When an O atom (neighbours Ga at 1.85 Å (which has 3 O), Zn at 1.94 Å (4 O), In at 2.12 Å (6 O); 2.89 Å from the defect) at an O vacancy (charge 0; the missing O was bonded to 1 In, 1 Ga and 1 Zn; nearest metals Ga at 1.6 Å, In at 1.8 Å, Zn at 1.9 Å, Zn at 3.1 Å and Zn at 3.1 Å) in low-density amorphous structure of InGaZnO4 at 5.53 grams per cubic centimetre is calculated with DFT (r2SCAN) (remark: such values missed their lab check; a learned potential made the glass; includes a lasting rearrangement of the glass; the sign means little, as η is near 1), the C_Q(¹⁷O) is 4.32 MHz and the asymmetry parameter of the nuclear quadrupole interaction is 0.88.